Simulation summary

crystal; system; theory; shortest hydrogen–tungsten distance, from the molecule to the surface [angstrom]; precursor Hf height above the top non-hydrogen atom of the undisturbed layer [angstrom]; Bader charge of the adsorbate [e]
bare W(110) surface; "tetrakis(dimethylamido)hafnium adsorbed on a full inhibitor layer of 1,2-ethanedithiol (bound by ethanedithiol → C2H5S2* + ½ H2; 3.4 per nm²), less one molecule per cell,, 1.48 nm² cell"; r2SCAN+rVV10; 2.89; 2.5; -0.05